Simulation summary

Si–Te glass (45 at.% Si and 55 at.% Te) / r2SCAN meta-GGA (remark: a learned potential made the glass) / zero-frequency dielectric constant 10.998